Calculated properties

* (010)-oriented Na5InO4 surface (Pmmn), film thickness 11.4 Å: PBEsol+D3(BJ) (remark: doubtful: it includes the strain energy of another functional's geometry) surface energy 1.09 J/m2